PBE run on Y2GaSc9N12 [C2/m] finished: ΔH_mix relative to YSc₃N₄ (Cmmm) and GaSc₃N₄ (Cmmm) = 11.15 meV atom⁻¹